optB88-vdW//r2SCAN+rVV10 predicts that the reaction Co(CO)3(NO) → Co(CO)3* + NO* at a full inhibitor layer of butanethiol (bound by BuSH → C4H9S* + ½ H2; 5.6 per nm²) on clean TiN(100) (1.78 nm² cell) (remark: not checked against measurements; other bonds change too; the inhibitors move aside, over an unknown barrier; the reference layer relaxed to a lower form; the top is only an upper limit; the top may be a constrained point on the way into the layer) has a transition-state energy relative to the separated reactants of 2.28 eV and an increase in TS energy caused by the inhibitor, relative to the uninhibited surface, each at its best site of 3.35 eV. transition-state theory on rev-vdW-DF2//r2SCAN+rVV10 gives HfCl4 adsorbed on a full inhibitor layer of octylphosphonic acid (bound by OctPO3H2 + NH2* → PC8H18O3* + NH3; 4.3 per nm²), less one molecule per cell, on amorphous Si3N4 with 4.3 NH2 and 4.3 NH per nm² (1.16 nm² cell, gas at 10 Pa) (remark: not checked against measurements; one patch of a glass that a learned potential made; the reference layer relaxed to a lower form; the slab has a lower form; with estimated vibrations) a log10 θ_eq of the intact molecule at 250 °C, neglecting reactions of -10.4. transition-state theory on r2SCAN+rVV10 predicts that the reaction MoCl5 → MoCl4* + Cl* at a full inhibitor layer of butanethiol (bound by BuSH → C4H9S* + ½ H2; 5.3 per nm²), less one molecule per cell, on O-precovered W(110) (θ = 0.5 ML, threefold hollows, 2×1 structure) (1.70 nm² cell, gas at 10 Pa) (remark: not checked against measurements; a product has no bond to the surface, and might desorb; an unconfirmed saddle; each molecule is taken to wait as the bound ion; the adsorbed precursor is ionized, so this holds only at about one per cell; the product can fall back, so it assumes a further step that takes 1 s; the reference layer relaxed to a lower form; with estimated vibrations) has a log10(r_net / s⁻¹) per site at 250 °C, competing reactions neglected of -1.4, a log10(r_net / s⁻¹) per site at 400 °C, competing reactions neglected of -1.5 and a log10(r_net / s⁻¹) per site at 550 °C, competing reactions neglected of -3.4. r2SCAN+rVV10 predicts that dicobalt hexacarbonyl tert-butylacetylene adsorbed on a full inhibitor layer of butanethiol (bound by BuSH → C4H9S* + ½ H2; 5.7 per nm²) on clean Ru(0001) surface (1.57 nm² cell) has a shortest H···H distance between the molecule and an inhibitor of 2.21 Å, a height of the precursor Co atom above the topmost heavy atom of the undisturbed layer of 3.4 Å and an adsorbate net charge from Bader analysis of -0.15 e. rev-vdW-DF2//r2SCAN+rVV10 gives tetrakis(dimethylamido)hafnium adsorbed on a full inhibitor layer of butyltrihydroxysilane (bound by Si(nBu)(OH)3 + OH* → SiC4H11O3* + H2O; 4.2 per nm²) on a-HfO₂ with a surface OH coverage of 6.7 per nm² (1.19 nm² cell) (remark: not checked against measurements; one patch of a glass that a learned potential made; the reference layer relaxed to a lower form) a molecular adsorption energy (negative if bound) of -0.67 eV. transition-state theory on rev-vdW-DF2//r2SCAN+rVV10 predicts that the reaction C5H9O2* → C5H9O* + O* at a full inhibitor layer of pivalic acid (bound by tBuCOOH → C5H9O2* + ½ H2; 3.4 per nm²) on clean Cu(111) surface (1.48 nm² cell) (remark: r2SCAN+rVV10 missed its lab check on layers' densities and losses; faster ways of decomposing weren't searched; other bonds change too; the product can fall back, so it assumes a further step that takes 1 s; the products may lie far above their lowest places; with estimated vibrations) has a log10(r_net / s⁻¹) per site at 150 °C, competing reactions neglected of -18.4, a log10(r_net / s⁻¹) per site at 250 °C, competing reactions neglected of -15.0, a log10(r_net / s⁻¹) per site at 350 °C, competing reactions neglected of -12.6 and a log10(r_net / s⁻¹) per site at 450 °C, competing reactions neglected of -10.9. transition-state theory on HSE06-D3(BJ)//r2SCAN+rVV10 gives the reaction O-H* + MoO2Cl2 → O-MoO2Cl* + HCl at a full inhibitor layer of pinacolborane (bound by HBpin + H* → BC6H12O2* + H2; 2.7 per nm²), less one molecule per cell, on a-Al₂O₃ with a surface OH coverage of 7.2 per nm² (1.11 nm² cell, gas at 10 Pa) (remark: not checked against measurements; one patch of a glass that a learned potential made; other bonds change too; the slab has a lower form; with estimated vibrations) a log10 k_r (reverse reaction, k_r in s⁻¹) at 400 °C of 5.1, an E_a,des of the gaseous product at 400 °C (Arrhenius) of 0.72 eV and a log10 k_des (k_des in s⁻¹) for the gaseous product at 400 °C of 10.7. transition-state theory on rev-vdW-DF2//r2SCAN+rVV10 predicts that the reaction O-H* + Ru(tmm)(CO)3 → O-Ru(CO)3(tmm·H)* (Ru(tmm)(CO)3 = tricarbonyl(trimethylenemethane)ruthenium) at a full inhibitor layer of (dimethylamino)trimethylsilane (bound by SiMe3(NMe2) + H* → SiC3H9* + C2H7N; 3.4 per nm²), less one molecule per cell, on OH/H-terminated Si(100)-(2×1) (one of each per dimer, all OH on the same side of the dimer row) (1.18 nm² cell, gas at 10 Pa) (remark: not checked against measurements; with estimated vibrations) has a log10 of the rate constant from the adsorbed state in s⁻¹ at 250 °C of -2.9. transition-state theory on HSE06-D3(BJ)//r2SCAN+rVV10 gives the reaction Ru(tmm)(CO)3 → Ru(tmm)(CO)2* + CO (Ru(tmm)(CO)3 = tricarbonyl(trimethylenemethane)ruthenium) at a full inhibitor layer of butanethiol (bound by BuSH + OH* → C4H9S* + H2O; 5.7 per nm²), less one molecule per cell, on wurtzite CoO(0001) with 5.7 bridging OH per nm² (a model of native cobalt oxide) (1.40 nm² cell, gas at 10 Pa) (remark: not checked against measurements; a higher saddle may lie on the way; with estimated vibrations) a log10 of the rate constant from the adsorbed state in s⁻¹ at 250 °C of -19.2. transition-state theory on r2SCAN+rVV10 predicts that the reaction Ru(EtCp)2 → C14H17Ru* + H* (by C-H scission, with the H going to the surface's O; Ru(EtCp)2 = bis(ethylcyclopentadienyl)ruthenium) on Mo(110), with half a layer of O in threefold hollows (2×1) (1.12 nm² cell, gas at 10 Pa) (remark: this method missed its lab check on sticking probabilities; crowded by its periodic images; with estimated vibrations) has a base-10 logarithm of the Arrhenius A factor for reaction from the adsorbed precursor state in s⁻¹ at 250 °C of 12.6 and a log10 of the rate constant from the adsorbed state in s⁻¹ at 250 °C of 8.1. r2SCAN+rVV10 predicts that the reaction O-H* + RuO4 → O-RuO3(OH)* on a-InGaZnO₄ with a surface OH coverage of 6.9 per nm² (1.16 nm² cell) (remark: one patch of a glass that a learned potential made; the slab has a lower form) has a product-state length of the newly formed H–O bond of 0.97 Å and a product-state length of the newly formed Ru–O bond of 1.91 Å. transition-state theory on HSE06-D3(BJ)//r2SCAN+rVV10 predicts that the reaction O-H* + Ru(PhEt)(Et-chd) → O-Ru(Et-chd)(PhEt·H)* (Ru(PhEt)(Et-chd) = (1-ethyl-1,4-cyclohexadiene)(ethylbenzene)ruthenium) on α-cristobalite SiO₂(101) with 4.9 Q³ silanols per nm² (1.63 nm² cell, gas at 10 Pa) (remark: r2SCAN+rVV10 missed its lab check on sticking probabilities; a lower path may exist; the product can fall back, so it assumes a further step that takes 1 s; with estimated vibrations) has a log10(r_net / s⁻¹) per site at 150 °C, competing reactions neglected of -14.9, a log10(r_net / s⁻¹) per site at 250 °C, competing reactions neglected of -14.9, a log10(r_net / s⁻¹) per site at 350 °C, competing reactions neglected of -15.0 and a log10(r_net / s⁻¹) per site at 450 °C, competing reactions neglected of -15.1. transition-state theory on r2SCAN+rVV10 predicts that the reaction Ru(CO)3(chd·H)* + H2 → RuH(CO)3(chd·H)* + H* (with that H on an atom that held the fragment) on amorphous TiO2 with 4.1 OH per nm², carrying the product of O-H* + Ru(chd)(CO)3 → O-Ru(CO)3(chd·H)* (1.46 nm² cell, gas at 10 Pa) (remark: not checked against measurements; one patch of a glass that a learned potential made; the product can fall back, so it assumes a further step that takes 1 s; the saddle may be that of another motion; with estimated vibrations) has a log10(r_net / s⁻¹) per site at 150 °C, competing reactions neglected of -13.3, a log10(r_net / s⁻¹) per site at 250 °C, competing reactions neglected of -12.8, a log10(r_net / s⁻¹) per site at 350 °C, competing reactions neglected of -12.5 and a log10(r_net / s⁻¹) per site at 450 °C, competing reactions neglected of -12.3. optB88-vdW//r2SCAN+rVV10 predicts that the reaction [C4H9S]* + HfCl4 → Cl* + [C4H9S]HfCl3 at a full inhibitor layer of butanethiol (bound by BuSH → C4H9S* + H*; 3.6 per nm²) on pristine Si–Co–Si trilayer-terminated CoSi₂(111) (1.10 nm² cell) (remark: not checked against measurements; from a constrained structure, not a true saddle) has a transition-state energy relative to the separated reactants of 0.13 eV and a barrier height measured from the adsorbed state of 0.68 eV.